Computed values

PBE+D4 predicts that an ultrathin sheet of monoclinic Ga2SSe (C2/m) (2 layers thick) has an ionization potential of 5.69 eV. RPBE gives monoclinic silicon carbide (Cm) an average DOS within approximately ±0.2 eV of the Fermi level of 0.209 states/eV per atom.